Simulation summary

When InVTe3 (space group P21/m) is calculated with r2SCAN+rVV10, the electron effective mass is 0.33 m_e.